Simulation summary

FeB (Cmcm), +4.5% shear strain between [100] and [001]; PBEsol; frequency of the lowest Γ-point optical mode (negative values denote imaginary frequencies): 226.2 1/cm